potassium silver antimonide K3Ag3Sb2 [R-3m], neutral interstitial K, pure-element reservoirs, 32-atom supercell / LDA (remark: doubtful: it includes the strain energy of another functional's geometry) / ΔEf: 0.24 eV
PdAu3Al intermetallic [C2/m] / BEEF-vdW (remark: doubtful: it includes the strain energy of another functional's geometry) / enthalpy of formation: -0.27 eV atom⁻¹
TiIr2RhAl4 intermetallic [R-3m] / HISS (remark: not the ground state) / electronic DOS in a window of about ±0.2 eV centered on the Fermi energy: 0.240 states/eV per atom / spin polarization ratio near the Fermi energy: 56.96 % / maximum spin magnetic moment on a single atom: 1.169 Bohr magnetons
Pd2NiTe6 [C2/m], (010) surface, 4.0 Å film / PBEsol / electronic DOS in a window of about ±0.2 eV centered on the Fermi energy: 0.559 states/eV per atom
BaScCuTe3 [P21/m] / SevenNet-l3i5+D3(BJ) (machine-learned potential) / GH: 15.49 GPa / Hill Young's modulus EH: 40.20 GPa / Poisson's ratio (Hill): 0.298 / polycrystalline longitudinal elastic wave velocity vl: 3.022 km s⁻¹ / polycrystalline transverse sound velocity: 1.621 km s⁻¹ / Debye temperature from elastic constants: 174.4 K
GeLaPPd [P4/nmm], (100) facet, 8.3 Å slab / HSE12s / WF: 3.74 eV
C5Si7 [Pm], neutral vacant C site (site 5 of 5), supercell size: 24 atoms / r²SCAN / displacement d_max of the most displaced host atom: 0.327 Å
hafnium molybdenum silicide HfMoSi4 [P4/mmm], (110) facet, 6.8 Å slab / r²SCAN / calculated band gap: 0.00 eV